r2SCAN+rVV10 with HSE06 band edges gives P63mc BeO(0001)A on Pnma LaRhO3(110) a valence offset (film less substrate) of -2.68 eV and a conduction offset (film less substrate) of 4.77 eV.

r²SCAN predicts that trigonal Lu1 Nb2 O8 Rb3 (P-3m1, #164) has a density of 4.82 g/cm³, an energy above competing phases of -3 meV/atom and a cohesive energy of 5.84 eV/atom.